Q: What does LAK on r²SCAN geometries give for an O atom (bonded to 3 Zn; to 1 In and 3 Zn without the defect; 3.37 Å from the defect) at an O vacancy (charge 0; the missing O was bonded to 1 Ga and 3 Zn; nearest metals Ga at 1.4 Å, Zn at 1.7 Å, Zn at 1.7 Å, Zn at 2.3 Å and Zn at 3.3 Å) in amorphous 1:1:2 indium-gallium-zinc oxide (remark: such values missed their lab check; a learned potential made the glass; the sign means little, as η is near 1)?
A: The electric quadrupole coupling constant C_Q of the O-17 nucleus is -1.67 MHz.

Q: What does HSE06 on r²SCAN geometries give for an O atom (bonded to 3 Ga and 1 Zn; to 3 Ga without the defect; 2.80 Å from the defect) at an O vacancy holding one H (charge -1; as H on metal; the missing O was bonded to 3 Ga; nearest metals Ga at 1.6 Å, Ga at 1.7 Å, Ga at 2.1 Å, Ga at 3.2 Å and Ga at 3.6 Å) in amorphous Ga-Zn oxide (Ga:Zn = 5:1) (remark: such values missed their lab check; a learned potential made the glass; metals trap two of the electrons)?
A: The electric quadrupole coupling constant C_Q of the O-17 nucleus is -3.49 MHz.

Q: What does HSE06 on r²SCAN geometries give for an O atom (bonded to 1 In and 2 Ga; 2.89 Å from the defect) at an O vacancy holding one H (charge -1; as H on metal; the missing O was bonded to 1 In, 2 Ga and 1 Zn; nearest metals Zn at 1.9 Å, Ga at 1.9 Å, In at 2.5 Å, Ga at 2.9 Å and Ga at 3.1 Å) in InGaZnO4 with an amorphous structure (remark: such values missed their lab check; a learned potential made the glass; it may ionize in a larger cell; metals trap two of the electrons, and in HSE06 such forms are almost never as stable as charge +1; includes a lasting rearrangement of the glass)?
A: The electric quadrupole coupling constant C_Q of the O-17 nucleus is 5.02 MHz.

Task: estimate the HSE06 on r²SCAN geometries result for an O atom (bonded to 4 In; to 4 In and 1 Zn without the defect; 3.47 Å from the defect) at an O vacancy holding two H (charge 0; as two H on metals; the missing O was bonded to 2 In and 2 Zn; nearest metals In at 2.1 Å, Zn at 2.3 Å, In at 2.4 Å, Zn at 2.6 Å and Zn at 3.7 Å) in amorphous 5:1:3 indium-gallium-zinc oxide (remark: such values missed their lab check; a learned potential made the glass).
Answer: electric quadrupole coupling constant C_Q of the O-17 nucleus 2.67 MHz

Task: estimate the r²SCAN result for an O atom (bonded to 2 In and 1 Ga; 3.92 Å from the defect) at an O vacancy holding two H (charge +2; as one H on metal and a hydroxyl; the missing O was bonded to 3 Ga; nearest metals Ga at 1.9 Å, Ga at 2.0 Å, Ga at 2.4 Å, In at 3.3 Å and Ga at 3.3 Å) in amorphous indium gallium oxide with an atomic In:Ga ratio of 1:1 (remark: such values missed their lab check; a learned potential made the glass).
Answer: electric quadrupole coupling constant C_Q of the O-17 nucleus 5.28 MHz and electric field gradient asymmetry parameter 0.72

Q: What does r²SCAN give for an O atom (bonded to 1 In, 1 Ga and 1 Zn at 1.84 to 2.20 Å) in amorphous In-Ga-Zn oxide (In:Ga:Zn = 2:3:1) (defect-free, quenched sample 6) (remark: such values missed their lab check; a learned potential made the glass)?
A: The electric quadrupole coupling constant C_Q of the O-17 nucleus is 4.23 MHz and the electric field gradient asymmetry parameter is 0.72.

Task: estimate the r²SCAN result for an O atom (bonded to 1 In and 2 Ga; 2.97 Å from the defect) at interstitial H (charge +1; as a hydroxyl; nearest metals In at 2.5 Å, Ga at 2.6 Å, In at 2.6 Å, Ga at 2.8 Å and In at 2.8 Å) in amorphous indium gallium oxide with an atomic In:Ga ratio of 2:1 (remark: such values missed their lab check; a learned potential made the glass).
Answer: electric quadrupole coupling constant C_Q of the O-17 nucleus 5.54 MHz and electric field gradient asymmetry parameter 0.14

Q: What does r²SCAN give for an O atom (bonded to 4 Ga; 3.65 Å from the defect) at interstitial H (charge -1; as a hydroxyl; nearest metals Ga at 2.5 Å, Ga at 2.6 Å, In at 2.9 Å, In at 3.1 Å and Ga at 3.3 Å) in amorphous In-Ga oxide (In:Ga = 1:2) (remark: such values missed their lab check; a learned potential made the glass; it may ionize in a larger cell; metals trap two of the electrons, and in HSE06 such forms are almost never as stable as charge +1)?
A: The electric quadrupole coupling constant C_Q of the O-17 nucleus is 3.09 MHz and the electric field gradient asymmetry parameter is 0.40.

Task: estimate the HSE06 on r²SCAN geometries result for an O atom (bonded to 3 Ga; 2.03 Å from the defect) at interstitial H (charge -1; as a hydroxyl; nearest metals In at 2.6 Å, In at 2.6 Å, Ga at 2.7 Å, In at 2.7 Å and Ga at 3.0 Å) in amorphous 3:2:1 indium-gallium-zinc oxide (remark: such values missed their lab check; a learned potential made the glass; it may ionize in a larger cell; metals trap two of the electrons, and in HSE06 such forms are almost never as stable as charge +1).
Answer: electric quadrupole coupling constant C_Q of the O-17 nucleus 5.11 MHz

Q: What does r²SCAN give for an O atom (bonded to 2 In and 2 Zn; 3.46 Å from the defect) at an O vacancy (charge +2; the missing O was bonded to 4 Zn; nearest metals Zn at 2.5 Å, Zn at 2.6 Å, Zn at 2.6 Å, Zn at 2.9 Å and Zn at 3.0 Å) in amorphous In-Ga-Zn oxide (In:Ga:Zn = 5:1:6) (remark: such values missed their lab check; a learned potential made the glass)?
A: The electric quadrupole coupling constant C_Q of the O-17 nucleus is 3.91 MHz and the electric field gradient asymmetry parameter is 0.61.

Q: What does LAK on r²SCAN geometries give for an O atom (bonded to 2 Ga and 1 Zn; 3.57 Å from the defect) at interstitial H (charge +1; as a hydroxyl; nearest metals Zn at 2.4 Å, Zn at 2.5 Å, Ga at 2.6 Å, Zn at 2.7 Å and Ga at 3.4 Å) in amorphous gallium zinc oxide with an atomic Ga:Zn ratio of 1:2 (remark: such values missed their lab check; a learned potential made the glass; includes a lasting rearrangement of the glass)?
A: The electric quadrupole coupling constant C_Q of the O-17 nucleus is 4.73 MHz.

Q: What does r²SCAN give for an O atom (bonded to 4 Zn at 1.90 to 1.99 Å) in amorphous Ga-Zn oxide (Ga:Zn = 1:1) (defect-free, quenched sample 6) (remark: such values missed their lab check; a learned potential made the glass)?
A: The electric quadrupole coupling constant C_Q of the O-17 nucleus is -2.33 MHz and the electric field gradient asymmetry parameter is 0.65.